Simulation summary

Crystal & Space group & System & Theory & Remark & Result & lab value \\
\hline
CoPtCu$_{2}$ intermetallic & #47 & - & MACE-MPA-0 (machine-learned potential) & - & shear modulus (Hill average) 60.28 GPa; Young's modulus (Hill average) 161.5 GPa; Poisson's ratio (Hill average) 0.340; longitudinal speed of sound in a polycrystal 4.489 km/s; transverse speed of sound in a polycrystal 2.211 km/s; elastic Debye temperature 315.7 K & - \\
cobalt lead antimonide (Co$_{6}$PbSb) & #123 & - & vdW-DF2 & - & density of states within about 0.2 eV of the Fermi level 1.653 states/eV per atom; spin polarisation near the Fermi level -80.60 %; largest spin moment on one atom 1.074 μB & - \\
B1 magnesium monosulfide & - & under biaxial strain of -1% in the (001) plane & GGA-PBEsol & - & hole mass (harmonic mean over directions) 0.486 m_e; energy relative to the unstrained cell 1.993 meV/atom; mean in-plane stress, positive in tension -1.828 GPa & - \\
Pt$_{3}$TeS$_{2}$Se$_{3}$ & - & 2D sheet & LDA & - & electron affinity 4.51 eV & - \\
InB2As3 & P-6m2 & at 4 GPa & PBE+D3(BJ) & - & density of states within about 0.4 eV of the Fermi level 0.288 states/eV per atom & - \\
phenacite-type trigermanium tetranitride & - & - & r²SCAN & - & calculated smallest direct gap 2.231 eV & - \\
magnesium lanthanum lutetium oxide (MgLaLuO$_{4}$) & #107 & at p = 9 GPa & r²SCAN & - & mean electron mass 0.53 m_e & - \\
In$_{3}$AsSb$_{2}$ & #44 & - & GGA-PBEsol & - & bulk modulus 46 GPa & - \\
Hf3Ta2Ga3 & P63/mcm & - & PET-OMat-S (machine-learned potential) & - & elastic constant C44 70.54 GPa; Poisson's ratio (Hill average) 0.269; longitudinal speed of sound in a polycrystal 4.438 km/s; transverse speed of sound in a polycrystal 2.496 km/s; elastic Debye temperature 311.9 K & - \\
MgGeFe$_{4}$O$_{8}$ & #216 & ISPIN = 1 & WC & doubtful: it includes the strain energy of another functional's geometry & energy relative to the ferromagnetic start 459.3 meV per Fe atom & - \\
spinel zinc rhodate & - & under biaxial strain of +2% in the (001) plane & HSE06@PBE & - & calculated band gap 2.58 eV & unstrained ZnRh2O4 (spinel, Fd-3m): band gap = 2.2 eV (approximate value) \\
yttrium scandium indium nitride (YSc$_{2}$InN$_{4}$) & #8 & [100] axis strained uniaxially by +1% & GGA-PBEsol & - & lattice constant a 21.43 Å; lattice constant b 3.276 Å; lattice constant c 5.681 Å; density 5.848 g/cm³; mean distance to the nearest neighbour 2.277 Å; shortest distance from Sc to its first shell of neighbours 2.219 Å & - \\
ordered Cd$_{0.5}$Zn$_{0.5}$O & #186 & - & GGA-PBE & - & density 5.958 g/cm³; mean distance to the nearest neighbour 2.050 Å; lattice constant a 3.432 Å; lattice constant c 11.46 Å; mean distance from the O site to its 4 nearest neighbours 2.123 Å & - \\
lithium scandium chromium oxide (LiScCr$_{2}$O$_{4}$) & #47 & - & GGA-PBEsol & - & density of states within about 0.4 eV of the Fermi level 0.422 states/eV per atom; largest spin moment on one atom 2.421 μB & - \\
Ge$_{2}$BiScO$_{5}$ & #156 & - & rev-vdW-DF2 & - & density of states within about 0.2 eV of the Fermi level 0.243 states/eV per atom & - \\
tungsten nitride (W$_{4}$N$_{3}$) & #139 & - & GGA-PBEsol & - & density of states within about 0.2 eV of the Fermi level 0.677 states/eV per atom & - \\
hcp elemental magnesium & - & initial structure: hcp & revPBE & - & density of states within about 0.2 eV of the Fermi level 0.425 states/eV per atom & - \\
Gd2Ga3Al7 & P6322 & - & PBE+U & - & net moment 0.00 μB/atom & - \\
lithium copper oxide (LiCuO$_{2}$) & #166 & - & PBEsol0 & not the ground state & largest spin moment on one atom 0.964 μB & - \\
HgPb2Sn & Cm & - & r²SCAN & - & density of states at the Fermi level 0.498 states/eV per atom; mean Fermi velocity 10.25 10⁵ m/s & - \\
hexagonal FeGe & P6/mmm & no spin & r²SCAN & doubtful & density of states within about 0.4 eV of the Fermi level 1.498 states/eV per atom & - \\
L10 CuNi & - & [110] axis strained uniaxially by -1% & GGA-PBEsol & - & mean Fermi velocity 2.859 10⁵ m/s; energy relative to the unstrained cell 0.304 meV/atom; uniaxial stress, positive in tension -0.971 GPa & - \\
Ti$_{2}$CSi & #166 & - & GGA-PBEsol & - & calculated band gap 0.00 eV & - \\
TaMoPt$_{2}$ intermetallic & #25 & fixed WMoPt$_{2}$ cell & r²SCAN & - & mean distance to the nearest neighbour 2.733 Å; mean distance from the Ta site to its 12 nearest neighbours 2.785 Å & - \\
ordered Si$_{0.5}$Sn$_{0.5}$ & #221 & - & r²SCAN & - & volume 20.9 Å³/atom & - \\
boron subphosphide & #166 & under biaxial strain of -1% in the (10-10) plane & revPBE+D3(BJ) & - & calculated smallest direct gap 2.513 eV & - \\
SnPSe$_{3}$ & #14 & [100] axis strained uniaxially by -2% & LDA & doubtful: the k-points may have missed a band edge, or a crossing of bands & mean electron mass 0.58 m_e & - \\
Ta2NbVO10 & Pm & +1% uniaxial strain along [100] & GGA-PBE & - & energy relative to the unstrained cell 0.625 meV/atom; uniaxial stress, positive in tension 1.686 GPa & - \\
dibismuth tritelluride & - & 2D sheet & GGA-PBEsol & - & electron affinity 4.46 eV & - \\
bismuth indium gallium selenide (BiIn$_{2}$GaSe$_{6}$) & #146 & - & SevenNet-0 (machine-learned potential) & - & shear modulus (Hill average) 7.29 GPa; Young's modulus (Hill average) 20.83 GPa; elastic constant C11 66.41 GPa; elastic constant C12 50.13 GPa; elastic constant C13 34.71 GPa; elastic constant C33 64.28 GPa & - \\
ordered NbSe$_{1.5}$S$_{0.5}$ & - & 2D sheet, +2.25% in-plane biaxial strain & r²SCAN & - & density of states within about 0.2 eV of the Fermi level 0.729 states/eV per atom & - \\
BiSbSe$_{2}$Te & #160 & - & PET-OMAD-S+D3(BJ) (machine-learned potential) & - & lowest optical phonon at the zone centre (negative if imaginary) 53.26 cm⁻¹ & - \\